Calculated properties

Ge₃N₄ (space group #159), (0001) in-plane biaxial strain of +1%
functional: DFT (LDA)
mean atomic volume: 12.3 Å³/atom

rhombohedral BiFeO₃ (space group #161), (0001) in-plane biaxial strain of +1%, no out-of-plane cell relaxation
functional: DFT-PBE
remark: doubtful
hole effective mass (harmonic mean over directions): 3.490 m₀

Ni₃Cd₂Ga (space group #123)
functional: MACE-MPA-0 (machine-learned potential)
enthalpy of formation: -0.12 eV per atom

TaNb₂CP₂ (space group #8)
functional: SevenNet-l3i5 (machine-learned potential)
enthalpy of formation: -0.64 eV per atom

wurtzite ZnO, +2% uniaxial deformation along [11̄00]
functional: PBE+U
me*: 0.21 m₀
lab value: unstrained ZnO (wurtzite, P63mc): electron mass 0.27 m_e

VO₂ (space group #141)
functional: DFT-PBEsol
net magnetization: 0.33 μB per atom

BiPSeTe₂ (space group #160)
functional: hybrid DFT (HSE06)
remark: doubtful: the gap is so narrow that the bands may be crossed or inverted
theoretical min. direct gap: 0.049 eV

CoNiGe2 (space group Pmc21), -1% biaxial strain in the (100) plane
functional: DFT (r2SCAN)
mean atomic volume: 13.0 Å³/atom

PbCl2, sheet
functional: hybrid DFT (HSE06)
theoretical min. direct gap: 4.731 eV

SiGeO₄ (space group #4)
functional: SCAN
theoretical bandgap energy: 5.06 eV

Ti₂CO₂ (space group #119), +3% strain along [100], no Poisson relaxation
functional: PET-MAD-S 1.6 (machine-learned potential)
lowest ω_opt(Γ) (< 0 if imaginary): 163.4 1/cm

CdSeMoO6, sheet
functional: DFT (r2SCAN)
ionization energy: 8.87 eV

Ge₃Si₃N₈ (space group #6), under +4.5% shear between [100] and [010]
functional: DFT (LDA)
me*: 0.38 m₀

Ga₂PN (space group #115), at 4 GPa
functional: DFT-PBEsol
mean atomic volume: 14.9 Å³/atom

YScGa₂N₄ (space group #8), at 6 GPa
functional: DFT-PBE
d_max from N to its first coordination shell: 2.318 Å
ΔV/V: -3.849 %

Hf₂TaNbC₄ (space group #139)
functional: DFT-PBEsol
remark: doubtful: it includes the strain energy of another functional's geometry
energy relative to the P4/mmm ordering: 4.471 meV atom⁻¹

Ba₂RuSnO₆ (space group #225)
functional: DFT-PBE
net magnetization: 0.21 μB per atom

Ti₂VC₃ (space group #71)
functional: GFN1-xTB (tight binding)
lowest ω_opt(Γ) (< 0 if imaginary): 228.9 1/cm

Hf₃Sn₃N₈ (space group #174)
functional: PET-OMAD-S (machine-learned potential)
Voigt–Reuss–Hill shear modulus: 14.20 GPa
Hill Young's modulus EH: 40.96 GPa
C11: 125.4 GPa
C12: 117.3 GPa
C13: 86.80 GPa
C33: 239.7 GPa

Sn2Ge5Si (space group P3m1), +2.25% uniaxial strain along [0001], other dimensions held
functional: GFN1-xTB (tight binding)
E_strained − E_unstrained: 4.960 meV atom⁻¹
σ (uniaxial, tension positive): 2.650 GPa

half-Heusler YNiBi (space group #216), (001) in-plane biaxial strain of +3%, no out-of-plane cell relaxation
functional: revPBE
remark: without LO-TO splitting
highest-frequency Γ mode without LO–TO splitting: 163 1/cm

ZnSiN2 (space group P-6m2)
functional: DFT (LDA)
lowest ω_opt(Γ) (< 0 if imaginary): -219.6 1/cm

SrAl₂SnO₆ (space group #123)
functional: MACE-MPA-0 (machine-learned potential)
lowest ω_opt(Γ) (< 0 if imaginary): -173.3 1/cm

LaYAl2O6 (space group R32)
functional: DFT-PBEsol
lowest ω_opt(Γ) (< 0 if imaginary): -87.80 1/cm
relative permittivity εr (electronic contribution, averaged over directions): 4.508
long-wavelength index of refraction (isotropic average): 2.123
birefringence (ne − no): -0.036